Simulation summary

MgZn2Cl6 [C2/m] by revM11 → theoretical energy gap 11.3 eV